amorphous SiO2 surface bearing 4.1 OH groups per nm², HfCl4 adsorbed on a full inhibitor layer of trimethoxy(propyl)silane (bound by Si(nPr)(OMe)3 + H* → SiC5H13O2* + CH4O; 2.8 per nm²), in-plane cell area 1.45 nm², pressure of the gas 10 Pa | transition-state theory on r2SCAN+rVV10 (remark: not checked against measurements; one patch of a glass that a learned potential made; the slab has a lower form; with estimated vibrations) | log10(equilibrium coverage) of the molecularly adsorbed species at 250 °C, as a fraction of sites and with reactions neglected: -5.7
lone copper adatom at a B step on Cu(111) whose edge has manganese in every second site | transition-state theory on r2SCAN+rVV10 with PBEsol's prefactor (remark: this method missed its lab check on barriers; the added element's arrangement is assumed) | rate constant k(25 °C) per path for terrace hops: 8.6e+10 s⁻¹
rutile TiO2 with 1 Al for Ti and 1 F for O in 8 formula units, lowest arrangement found, (001) film at -2% biaxial strain, space group Cm, the ideal rutile cell's axes a ≤ b, single domain at 0 K and fixed strain | r2SCAN+rVV10 with PBEsol's Born charges and ε∞ (remark: this method missed its lab check; undoped rutile TiO2 comes out much too soft) | smallest principal component of the static permittivity tensor: 62.8 | intermediate principal static dielectric constant: 88.1 | maximum principal static relative permittivity: 108
Ge3≡Ge• dangling bond near the SiO2/Ge(001) interface, 1.1 Å into the Ge from interface 2, total charge 0, reaction: Ge• + H2 → Ge-H + H | r2SCAN+rVV10 (remark: one path at one site in one model; the end was held apart, and is no minimum; not checked against measurements) | reaction energy ΔEr (EFS − EIS): 1.51 eV